Computed values

Crystal & Symmetry & System & Method & Strain normal to the (0001) plane [%] \\
\hline
Ni$_7$Pt & No. 187 & ε$_{biax}$ = -2.4% in the (0001) plane & r²SCAN & 1.765 \\
Cu$_3$AgCo & No. 160 & ε$_{biax}$ = -1% in the (0001) plane & r²SCAN & 0.710 \\
Sb$_4$MnSe$_8$ & No. 166 & ε$_{biax}$ = +0.8% in the (0001) plane & PBEsol & -0.690 \\
CdPbSTe & No. 160 & ε$_{biax}$ = +3% in the (0001) plane & HSE06 & -3.047 \\